Calculated properties

isolated neutral Fe–Pd atom pair, lowest-lying state found, classical elastic scattering, repulsive part of the interaction, vs. relative kinetic energy / scalar-relativistic CCSD(T) (remark: not checked against measurements; less sure, as one determinant describes the pair poorly) / cross section for momentum transfer at an energy of 100 eV: 3.87 Å² / cross section for momentum transfer at an energy of 300 eV: 2.44 Å² / cross section for momentum transfer at an energy of 1000 eV: 1.38 Å² / cross section for momentum transfer at an energy of 3000 eV: 0.746 Å²
wurtzite AlN (space group P63mc), interstitial O, charge -2, no free-carrier scattering, averaged over directions / HSE06 (partly with r2SCAN force constants) + T-matrix and Boltzmann transport (remark: the same calculation in r2SCAN missed its lab check on dopants that give free carriers; the defect's scattering is probably a little low) / defect concentration giving Δκ<sub>L</sub>/κ<sub>L</sub>,0 = −10% at 300 K: 3e+18 cm⁻³ / defect concentration giving Δκ<sub>L</sub>/κ<sub>L</sub>,0 = −50% at 300 K: 4.3e+19 cm⁻³
Si (001) (2×1 phase, H-capped elsewhere), band of the Ge-Si stretch of SiH3 bonded to Ge (one mode per cell) at the reacting site after the step SiH4(g) → SiH3* + H* (at the two atoms of one dimer (bare Ge and bare Ge)), simulation cell of 2.4 nm² / PBEsol (remark: not checked against measurements; the product may have lower forms; rough, from few k-points) / absolute IR intensity A per cell (E ∥ surface, both directions summed): 0.0 km/mol
the reaction CH2NC* → CH2* + CN* on N-terminated ε-TaN(10-11) / harmonic transition-state theory on RPBE//rev-vdW-DF2 / log10 k<sub>f</sub>(200 °C) in s⁻¹: 3.3 / log10 k<sub>f</sub>(300 °C) in s⁻¹: 5.1 / log10 k<sub>f</sub>(400 °C) in s⁻¹: 6.3 / log10 of the reverse rate constant in s⁻¹ at 300 °C, per site at unit coverages: -3.4